Computed values

Task: estimate the HSE result for a sheet of V3CrSe8 (R-3m) (2 layers).
Answer: calculated VBM–CBM gap 0.00 eV

Task: estimate the HSE result for the (100) surface plane of LaIrRhSnP (P4/nmm) (4.1 Å thick film).
Answer: calculated VBM–CBM gap 0.00 eV